With PBEsol, we obtain for Nd-doped zinc-blende GaN (33.3% of cations replaced) (stress-free, one quasi-random Ga32Nd16N48 cell) (remark: not checked against measurements; sensitive to the k-mesh or electronic state) an energy above the wurtzite phase of 51.6 meV per formula unit.

Calculations on rock salt AlN with Y on 33.3% of the cation sites (stress-free, one quasi-random Al32Y16N48 cell) with PBEsol (remark: the same calculation in r2SCAN+rVV10 missed its lab check) yield an energy above the wurtzite phase of 218.7 meV per formula unit.

With r2SCAN+rVV10, we obtain for zb-GaN:Hf with Hf on 6.25% of cation sites and compensating cation vacancies on 2.08% (stress-free, one quasi-random Ga44Hf3N48 cell) (remark: not checked against measurements) an energy above the wurtzite phase of 23.8 meV per formula unit.

With LDA, we obtain for B1-phase ZnO with Mg occupying 25% of cation sites (stress-free, one quasi-random Zn36Mg12O48 cell) (remark: the same calculation in r2SCAN+rVV10 missed its lab check) an energy above the wurtzite phase of 91.6 meV per formula unit.

With HSE06 on r2SCAN+rVV10 geometries, we obtain for Zn/Si co-doped rocksalt AlN with 16.7% Zn and 16.7% Si on the cation sites (stress-free, one quasi-random Al32Zn8Si8N48 cell) (remark: the same calculation in r2SCAN+rVV10 missed its lab check) an energy above the wurtzite phase of 479.5 meV per formula unit.

With r2SCAN+rVV10, we obtain for layered hexagonal (held flat) Al0.75Sc0.25N with Gd on 4.17% of the cation sites (stress-free, one quasi-random Al34Sc12Gd2N48 cell) (remark: not checked against measurements) an energy above the wurtzite phase of 142.1 meV per formula unit.

Calculations on rock salt GaN with Er on 4.17% of the cation sites (stress-free, one quasi-random Ga46Er2N48 cell) with r2SCAN (remark: the same calculation in r2SCAN+rVV10 missed its lab check) yield an energy above the wurtzite phase of 876.6 meV per formula unit.

Calculations on Ca/Zr co-doped zinc-blende AlN (4.17% Ca and 4.17% Zr, as fractions of cation sites) (stress-free, one quasi-random Al44Ca2Zr2N48 cell) with LDA (remark: not checked against measurements) yield an energy above the wurtzite phase of 69.2 meV per formula unit.

With r2SCAN, we obtain for layered hexagonal AlN alloyed with Er (8.33% of the cation sublattice), flat layers imposed (stress-free, one quasi-random Al44Er4N48 cell) (remark: not checked against measurements) an energy above the wurtzite phase of 223.6 meV per formula unit.

Calculations on Sc-doped zinc-blende AlN (33.3% of cations replaced) (stress-free, one quasi-random Al32Sc16N48 cell) with LDA (remark: not checked against measurements) yield an energy above the wurtzite phase of 103.2 meV per formula unit.

Calculations on Lu-doped zinc-blende GaN (16.7% of cations replaced) (stress-free, one quasi-random Ga40Lu8N48 cell) with PBEsol (remark: not checked against measurements) yield an energy above the wurtzite phase of 34.6 meV per formula unit.

With HSE06 on r2SCAN+rVV10 geometries, we obtain for GaN in the flat-layer P6_3/mmc-type hexagonal structure (planarity imposed), with Ca on 12.5% and Hf on 12.5% of cation sites (stress-free, one quasi-random Ga36Ca6Hf6N48 cell) (remark: not checked against measurements) an energy above the wurtzite phase of 285.8 meV per formula unit.

Calculations on B1-phase Ga₀.₇₅Sc₀.₂₅N with Y occupying 2.08% of cation sites (stress-free, one quasi-random Ga35Sc12YN48 cell) with LDA (remark: the same calculation in r2SCAN+rVV10 missed its lab check) yield an energy above the wurtzite phase of 425.5 meV per formula unit.

With PBEsol, we obtain for AlN in the flat-layer P6_3/mmc-type hexagonal structure (planarity imposed), with Ca on 33.3% and Ta on 16.7% of cation sites (stress-free, one quasi-random Al24Ca16Ta8N48 cell) (remark: not checked against measurements) an energy above the wurtzite phase of 48.4 meV per formula unit.

Calculations on layered hexagonal (held flat) AlN with Hf on 4.17% of the cation sites and C on 4.17% of the anion sites (stress-free, one quasi-random Al46Hf2C2N46 cell) with r2SCAN+rVV10 (remark: not checked against measurements) yield an energy above the wurtzite phase of 198.7 meV per formula unit.

Calculations on Zn/V co-doped zinc-blende AlN (25% Zn and 12.5% V, as fractions of cation sites) (stress-free, one quasi-random Al30Zn12V6N48 cell) with LDA (remark: not checked against measurements) yield an energy above the wurtzite phase of 31.8 meV per formula unit.